Simulation summary

When K2ZnSnBr6 [R3, No. 146] is calculated with HSE06, the calculated energy band gap is 3.46 eV.
When V2WSe2S4 [P3m1] is calculated with HSE06, the calculated energy band gap is 0.00 eV.
We ran HSE06 on C6H14CuN4O12 [P-1] and found that its calculated energy band gap is 4.28 eV.
We ran HSE06 on CuMgSnS4 [Imma] and found that its calculated energy band gap is 0.15 eV.
We ran HSE06 on (XeF2)(IF5) [I4/m, No. 87] and found that its calculated energy band gap is 4.88 eV.
When Sc4NiAu2Zn [R-3m, No. 166] is calculated with r²SCAN, the calculated energy band gap is 0.00 eV.
We ran HSE06 on Sr4Al6O12(SO4) [I-43m] and found that its calculated energy band gap is 6.13 eV.
When Ba3CoMn2O9 [C2/m, No. 12] is calculated with HSE06, the calculated energy band gap is 2.80 eV.
We ran HSE06 on Na2V3O5(PO4)2 [Pccn, No. 56] and found that its calculated energy band gap is 2.54 eV.
When ordered RbAuSe0.5S0.5 [Amm2, No. 38] is calculated with HSE06, the calculated energy band gap is 2.78 eV.
We ran r²SCAN on AcTaON2 [P1, No. 1] and found that its calculated energy band gap is 1.46 eV.
We ran HSE06 on ordered Mg0.5Hg0.5SnAs2 [I-4, No. 82] and found that its calculated energy band gap is 0.45 eV.
When ZnTcF6 [P-31c, No. 163] is calculated with HSE06, the calculated energy band gap is 4.39 eV.
We ran HSE06 on C2H6N2O [P2_12_12_1, No. 19] and found that its calculated energy band gap is 6.07 eV.
We ran HSE06 on Ca3Al3TaSi2O14 [P321] and found that its calculated energy band gap is 6.43 eV.
When LaBS3O12 [C2/c, No. 15] is calculated with r²SCAN, the calculated energy band gap is 5.34 eV.
When Rb3NiF7 [P4/mbm, No. 127] is calculated with r²SCAN+U, the calculated energy band gap is 1.34 eV.
We ran HSE06 on K2InUBr6 [C2/m, No. 12] and found that its calculated energy band gap is 2.80 eV.
We ran HSE06 on half-Heusler TiNiPb [F-43m] and found that its calculated energy band gap is 0.44 eV.
We ran r²SCAN on LiSi2As3 [Cc, No. 9] and found that its calculated energy band gap is 0.90 eV.
We ran r²SCAN on CaRhGa [Pnma, No. 62] and found that its calculated energy band gap is 0.00 eV.
When V7S8 [P3_121, No. 152] is calculated with HSE06, the calculated energy band gap is 0.77 eV.
We ran HSE06 on Ce2PrNd3N6 [C2/m, No. 12] (remark: 4f levels left out) and found that its calculated energy band gap is 0.00 eV.
When MgPdAu2 [P4/mmm, No. 123] is calculated with HSE06, the calculated energy band gap is 0.00 eV.
When Sr2RhPtN [P4/mmm, No. 123] is calculated with r²SCAN, the calculated energy band gap is 0.00 eV.
We ran r²SCAN+rVV10 on Cs4RbCuO2Se [P4/mmm, No. 123] and found that its calculated energy band gap is 0.91 eV.
When K2Ag3Br8 [C2/m] is calculated with HSE06, the calculated energy band gap is 0.00 eV.
We ran r²SCAN on Ca3LaTl4 [R-3m, No. 166] and found that its calculated energy band gap is 0.00 eV.
We ran r²SCAN on Zr5CuIn4 [P4/mmm] and found that its calculated energy band gap is 0.00 eV.
We ran r²SCAN+rVV10 on Na5Ce3Se8 [R-3m] and found that its calculated energy band gap is 0.00 eV.
When Ba3RuN3 [Cmcm, No. 63] is calculated with HSE06, the calculated energy band gap is 0.28 eV.
We ran HSE06 on Na2Mg2US6 [C2/m, No. 12] and found that its calculated energy band gap is 2.27 eV.